Computed values

We ran r²SCAN on the (110) surface of WMo2 [I4/mmm] (4.4 Å film) and found that its density of states within about 0.2 eV of the Fermi level is 0.875 states/eV per atom.
When a neutral Ba vacancy defect (Vac_Ba) in tetragonal Li4BaP2 [I41/amd] (28-atom host supercell) is calculated with PBEsol, the mean outward shift of the defect site's first shell of neighbours is 0.007 Å and the largest shift of a host atom is 0.287 Å.